Simulation summary

We ran r2SCAN+rVV10 on single-layer AlInS₂Se with the α-In₂Se₃ structure, layer sequence S–Al–Se–In–S from the bottom (the polar form is the one with its fourfold metal below, in a form with sixfold metals and the middle anion off-centre, on its own relaxed lattice) (remark: not checked against measurements) and found that its energy relative to the polar phase is 43.27 meV per 5-atom cell.